Q: What does r2SCAN+rVV10 give for one Zn atom on free-standing pristine monolayer 1T-HfS2 (at the transition state for passing through) (remark: the spin state depends on the k-mesh)?
A: The Hirshfeld spin moment of Zn is 0.00 Bohr magnetons and the total magnetic moment is 0 Bohr magnetons.

Q: What does r2SCAN+rVV10 give for single Zn atom on suspended single-layer 1T-ZrS2 with one V_S in the top face (as-landed position, atom supplied from below) (remark: the spin state depends on the k-mesh)?
A: The Hirshfeld spin moment of Zn is 0.00 Bohr magnetons and the total magnetic moment is 2 Bohr magnetons.